Computed values

Within r2SCAN+rVV10, Mg-doped m-Hf$_{0.75}$Zr$_{0.25}$O$_2$ (P21/c), 3.12 cat% Mg, with 1.56% compensating O vacancies (stress-free, one quasi-random Hf23Zr8MgO63 cell) is found to have an effective coordination number (ECN) of O of 3.4 and a mean bond distance of O to its bonded neighbours of 2.127 Å.

Within r2SCAN+rVV10, Ga-doped tetragonal (P42/nmc) Hf$_{0.75}$Zr$_{0.25}$O$_2$ with Ga on 12.5% of cation sites and compensating vacancies on 3.12% of O sites (stress-free, one quasi-random Hf21Zr7Ga4O62 cell) (remark: the tetragonal cell is distorted, and is tetragonal only on average) is found to have an effective coordination number (ECN) of O of 3.2 and a mean bond distance of O to its bonded neighbours of 2.102 Å.

Ge-substituted Hf$_{0.75}$Zr$_{0.25}$O$_2$ with the tetragonal P42/nmc structure and an Ge cation fraction of 6.25% (stress-free, one quasi-random Hf23Zr7Ge2O64 cell) was studied in r2SCAN+rVV10, where its effective coordination number (ECN) of O equals 3.0 and its mean bond distance of O to its bonded neighbours equals 2.094 Å.

Within r2SCAN+rVV10, polar o-Hf$_{0.5}$Zr$_{0.5}$O$_2$ with 3.12% of the cations replaced by Ba and 1.56% of the O sites left vacant as compensation (clamped to the polar phase's (001) plane at +1% biaxial strain, in its own lowest orientation, one quasi-random Zr16Hf15BaO63 cell) is found to have an effective coordination number (ECN) of O of 3.3 and a mean bond distance of O to its bonded neighbours of 2.139 Å.